DFT results

At the DFT-LDA level, wurtzite GaN with Zn on 12.5% of the cation sites and Zr on 12.5% of the cation sites (stress-free, one quasi-random Ga36Zn6Zr6N48 cell, uniform polarization reversal through the layered hexagonal structure) (remark: the same calculation in r2SCAN+rVV10 missed its lab check; real films switch at far lower fields) shows an intrinsic coercive field from the path's steepest slope (forward) of 25.6 MV/cm and an intrinsic coercive field from the path's steepest slope (backward) of 27.0 MV/cm.

According to r2SCAN meta-GGA, the polar Pca2₁ phase of HfO₂ with 6.25 cat.% Ti (film orientation (111), biaxial strain +2%, one Hf₃₀Ti₂O₆₄ SQS, switching path: uniform, via Pbcm, oxygen through the cation planes) (remark: the same calculation in r2SCAN+rVV10 missed its lab check; real films switch at far lower fields) has an intrinsic coercive field from the path's steepest slope (forward) of 17.2 MV/cm and an intrinsic coercive field from the path's steepest slope (backward) of 18.0 MV/cm.

At the r2SCAN+rVV10 level, polar orthorhombic (Pca21) Hf0.5Zr0.5O2 with Ge on 6.25% of the cation sites ((001) film at -3% biaxial strain, one quasi-random Hf15Zr15Ge2O64 cell, uniform polarization reversal with the polar and spacer layers swapping roles) (remark: this method missed its lab check; real films switch at far lower fields) shows an intrinsic coercive field from the path's steepest slope (forward) of 14.3 MV/cm and an intrinsic coercive field from the path's steepest slope (backward) of 13.6 MV/cm.

At the r2SCAN meta-GGA level, polar orthorhombic Hf₀.₅Zr₀.₅O₂ (space group 29) with cation-site Gd at 6.25% and compensating O vacancies on 1.56% of the O sublattice ((111) epitaxial film, biaxial strain of 0%, alloy modelled by one Hf₁₅Zr₁₅Gd₂O₆₃ SQS, spatially uniform switching where the spacer layers turn polar and the polar layers turn into spacers) (remark: the same calculation in r2SCAN+rVV10 missed its lab check; real films switch at far lower fields) shows an intrinsic coercive field from the path's steepest slope (forward) of 10.8 MV/cm and an intrinsic coercive field from the path's steepest slope (backward) of 7.6 MV/cm.

At the DFT (PBEsol) level, polar orthorhombic (Pca21) HfO2 with uncompensated vacancies on 4.69% of the O sites (stress-free, Hf32O61 cell, uniform polarization reversal through the tetragonal structure) (remark: the same calculation in r2SCAN+rVV10 missed its lab check; real films switch at far lower fields) shows an intrinsic coercive field from the path's steepest slope (forward) of 19.4 MV/cm and an intrinsic coercive field from the path's steepest slope (backward) of 18.0 MV/cm.

According to r2SCAN+rVV10, polar orthorhombic ZrO₂ (space group 29) with cation-site Er at 6.25% and compensating O vacancies on 1.56% of the O sublattice (zero pressure, single Zr₃₀Er₂O₆₃ SQS realization, uniform (no nucleation or domain walls) switching via Pbcm with through-plane O displacement past the cations) (remark: this method missed its lab check; real films switch at far lower fields) has an intrinsic coercive field from the path's steepest slope (forward) of 15.3 MV/cm and an intrinsic coercive field from the path's steepest slope (backward) of 14.0 MV/cm.

At the r2SCAN+rVV10 level, In- and Ta-codoped o-HfO₂ (Pca2₁), In at 6.25% and Ta at 6.25% of the cation sublattice (fully relaxed at zero stress, one Hf₂₈In₂Ta₂O₆₄ special quasirandom structure, uniform switching path that exchanges the polar and spacer layers) (remark: this method missed its lab check; real films switch at far lower fields) shows an intrinsic coercive field from the path's steepest slope (forward) of 14.8 MV/cm and an intrinsic coercive field from the path's steepest slope (backward) of 14.8 MV/cm.

According to r2SCAN+rVV10, wz-Al₀.₆₇Sc₀.₃₃N with Ge and compensating vacancies on 6.25% and 2.08% of the cation lattice sites, respectively (unstressed, one Al₂₈Sc₁₆Ge₃N₄₈ SQS, uniform polarity inversion across the flat-layer hexagonal state) (remark: this method missed its lab check; real films switch at far lower fields) has an intrinsic coercive field from the path's steepest slope (forward) of 14.7 MV/cm and an intrinsic coercive field from the path's steepest slope (backward) of 15.6 MV/cm.

According to DFT-LDA, wurtzite-structure AlN containing 4.17 at.% zinc and 2.08 at.% tantalum relative to total cations (unstressed, one Al₄₅Zn₂TaN₄₈ SQS, uniform polarity inversion across the flat-layer hexagonal state) (remark: the same calculation in r2SCAN+rVV10 missed its lab check; real films switch at far lower fields) has an intrinsic coercive field from the path's steepest slope (forward) of 25.6 MV/cm and an intrinsic coercive field from the path's steepest slope (backward) of 25.5 MV/cm.

At the r2SCAN+rVV10 level, polar orthorhombic (Pca21) Hf0.5Zr0.5O2 with Sc on 6.25% of the cation sites and compensating vacancies on 1.56% of the O sites ((111) film at -2% biaxial strain, one quasi-random Hf15Zr15Sc2O63 cell, uniform polarization reversal with the polar and spacer layers swapping roles) (remark: this method missed its lab check; real films switch at far lower fields) shows an intrinsic coercive field from the path's steepest slope (forward) of 10.0 MV/cm and an intrinsic coercive field from the path's steepest slope (backward) of 9.1 MV/cm.

According to r2SCAN+rVV10, polar orthorhombic (Pca21) HfO2 with uncompensated vacancies on 1.56% of the O sites ((001) film at -2% biaxial strain, Hf32O63 cell, uniform polarization reversal through the tetragonal structure) (remark: this method missed its lab check; real films switch at far lower fields) has an intrinsic coercive field from the path's steepest slope (forward) of 20.4 MV/cm and an intrinsic coercive field from the path's steepest slope (backward) of 20.3 MV/cm.

At the r2SCAN meta-GGA level, polar orthorhombic ZrO₂ (space group 29) with cation-site Gd at 6.25% and compensating O vacancies on 1.56% of the O sublattice ((111) epitaxial film, biaxial strain of -1%, alloy modelled by one Zr₃₀Gd₂O₆₃ SQS, spatially uniform switching where the spacer layers turn polar and the polar layers turn into spacers) (remark: the same calculation in r2SCAN+rVV10 missed its lab check; real films switch at far lower fields) shows an intrinsic coercive field from the path's steepest slope (forward) of 4.9 MV/cm and an intrinsic coercive field from the path's steepest slope (backward) of 4.2 MV/cm.